First-principles data

When ScTiZn6 [P-6m2] is calculated with r2SCAN, the mean Bader charge (Sc) is 1.45 e, the mean Bader charge (Ti) is 1.25 e and the mean Bader charge (Zn) is -0.45 e.
We ran HSE06 on MgMoN2 [P63/mmc] and found that its theoretical band gap is 1.2 eV.
We ran r2SCAN+U+rVV10 on KYCrCl6 [C2/c] and found that its field gradient Vzz (K) is -0.83 ×10²¹ V/m², its field gradient's asymmetry (K) is 0.02, its quadrupole coupling size (K) is 1.20 MHz, its highest NQR line (K) is 0.602 MHz, its field gradient Vzz (Y) is 3.03 ×10²¹ V/m² and its field gradient's asymmetry (Y) is 0.54.
We ran r2SCAN on Y2TaMnSi2 [P-4m2] and found that its reflectance (450 nm) is 46 %, its reflectance (550 nm) is 44 %, its reflectance (633 nm) is 44 % and its reflectance (650 nm) is 44 %.
We ran r2SCAN on CsCuScS3 [Cmcm] and found that its mean Bader basin volume (Cs) is 35.6 Å³, its mean Bader basin volume (Cu) is 12.6 Å³, its mean Bader basin volume (Sc) is 10.1 Å³ and its mean Bader basin volume (S) is 29.4 Å³.
We ran r2SCAN on La2PtCu2 [C2/m] and found that its electrons per atom (filled shells, Cu 3d) is 9.7 and its band centre from the Fermi level (filled shells, Cu 3d) is -3.06 eV.
When Cs2PaSnTe4 [P2/m] is calculated with r2SCAN+rVV10, the formation energy is -1.0 eV/atom.
We ran r2SCAN shifted to the HSE06 gap on Cs2LiAgF6 [P-3m1] and found that its onset of direct absorption at 1 per μm is 4.02 eV, its theoretical onset above band gap is 1.04 eV, its onset of direct absorption at 10 per μm is 4.34 eV, its direct absorption at 589 nm is 0.00 per μm and its efficiency of an ideal solar cell 0.5 μm thick by direct absorption is 0.0 %.
When La4AuAsS2 [P2/m] is calculated with r2SCAN+rVV10, the shear modulus is 31.1 GPa, the Young's modulus is 81.9 GPa, the Poisson ratio is 0.32, the density is 6.75 g/cm³, the hydrostatic bulk modulus is 75.4 GPa and the universal anisotropy index is 1.1.
When CsKMgH4 [Cmcm] is calculated with r2SCAN with spin–orbit coupling, the valence spin splitting is 0.00 meV, the valence spin splitting coefficient α is 0.00 eV Å, the conduction spin splitting is 0.00 meV and the conduction spin splitting coefficient α is 0.00 eV Å.
When BaRhZn2 [R-3m] is calculated with r2SCAN, the volume is 23 Å³/atom.
We ran r2SCAN+rVV10 on SrCaPbBr6 [P42nm] and found that its mean Bader basin volume (Sr) is 19.6 Å³, its mean Bader basin volume (Ca) is 13.9 Å³, its mean Bader basin volume (Pb) is 25.5 Å³ and its mean Bader basin volume (Br) is 43.8 Å³.
When SrCa2Au6 [Immm] is calculated with r2SCAN, the mean Bader basin volume (Sr) is 18.8 Å³, the mean Bader basin volume (Ca) is 13.2 Å³ and the mean Bader basin volume (Au) is 28.0 Å³.
When Ba2LaIr3O12 [R-3m] is calculated with r2SCAN, the elastic constant (C11) is 208 GPa, the elastic constant (C12) is 98.1 GPa, the elastic constant (C13) is 60.9 GPa, the elastic constant (C33) is 179 GPa, the elastic constant (C44) is 39.3 GPa and the elastic constant (C14) is 2.0 GPa.
We ran r2SCAN on NiAu2Ga2 [P21/m] and found that its permittivity at 633 nm (ε1) is -8.4 and its permittivity at 633 nm (ε2) is 22.
When TiV2O6 [C2/m] is calculated with r2SCAN+U, the net magnetic moment is 0.0 μB/atom.